* hydrogen-terminated silicon (110) with one hydrogen atom on each outermost silicon atom, F atom (bonded to Si of the surface; one of 2 alike) of reacted F2 (split into 2 × F (on Si)), at a coverage of 0.80/nm²: r2SCAN on r2SCAN+rVV10 geometries (remark: other products may be lower) ground-state Bader charge of F -0.85 e, Bader atomic charge q(F) in the core-hole final state, hole charge counted -0.04 e, Bader electrons gained by the adsorbate upon core-hole creation (overestimates the charge transfer) 0.17, difference between the highest and lowest initial-state F 1s shifts of like atoms 0.15 eV
* hydroxylated monoclinic HfO2(-111), with 2.3 terminal OH and 2.3 bridging OH per nm², F atom (bonded to Hf of the surface) of intact adsorbed ClF3, coverage 0.76 per nm²: r2SCAN on r2SCAN+rVV10 geometries (remark: partly dissociated, with a bond stretched by over 18%; at best metastable, as a reacted form is lower) ground-state Bader charge of F -0.62 e
* α-quartz SiO₂ (P3₂21, #154), fluorine on the oxygen site next to interstitial fluorine (F_O–Fᵢ), charge 0, atom: F with 1 Si at 1.59 Å, part of the defect, the higher in binding energy of 2 such: r²SCAN ground-state Bader charge of F -0.85 e
* amorphous Al₂O₃ with 7.2 OH groups/nm², F atom (bonded to C; one of 6 alike) of intact adsorbed hexafluoroacetylacetone (enol), at a coverage of 0.90/nm²: r2SCAN on r2SCAN+rVV10 geometries (remark: one small patch, and a learned potential made the glass; the surface is metastable, as it has a lower form) ground-state Bader charge of F -0.66 e, Bader atomic charge q(F) in the core-hole final state, hole charge counted 0.07 e, Bader electrons gained by the adsorbate upon core-hole creation (overestimates the charge transfer) 0.10, difference between the highest and lowest initial-state F 1s shifts of like atoms 0.38 eV
* clean Ru(0001), F atom (bonded to S, and to Ru of the surface; one of 2 alike) of intact adsorbed SF4, at a coverage of 0.99/nm²: r2SCAN on r2SCAN+rVV10 geometries (remark: at best metastable, as a reacted form is lower) ground-state Bader charge of F -0.60 e, Bader atomic charge q(F) in the core-hole final state, hole charge counted -0.02 e, Bader electrons gained by the adsorbate upon core-hole creation (overestimates the charge transfer) 0.61
* β-Si₃N₄ (0001) facet functionalized with NH₂ at 6.0/nm² and NH at 6.0/nm², F atom (in F4H3MoN2; bonded to Mo; accepting 2 H bonds from N; one of 3 alike) of the adsorbed product of the step N-MoF5* + N2H4 → N-MoF4(NHNH2)* + HF (earlier: MoF6 binds at N-H and loses F as HF), at a coverage of 0.67/nm²: r2SCAN on r2SCAN+rVV10 geometries (remark: the product may have lower forms) ground-state Bader charge of F -0.72 e, Bader atomic charge q(F) in the core-hole final state, hole charge counted -0.01 e, Bader electrons gained by the adsorbate upon core-hole creation (overestimates the charge transfer) 0.19, difference between the highest and lowest initial-state F 1s shifts of like atoms 0.30 eV
* bare Pnma-NiSi(010) (shortest cell edge along b), F atom (in F3Si; bonded to Si; one of 3 alike) of reacted SiF4 (split into F3Si (on Si) and F (on Si)), at a coverage of 0.89/nm²: r2SCAN on r2SCAN+rVV10 geometries (remark: the thin slab distorts; the surface is metastable, as it has a lower form; other products may be lower) ground-state Bader charge of F -0.85 e, Bader atomic charge q(F) in the core-hole final state, hole charge counted -0.05 e, Bader electrons gained by the adsorbate upon core-hole creation (overestimates the charge transfer) 0.54, difference between the highest and lowest initial-state F 1s shifts of like atoms 0.16 eV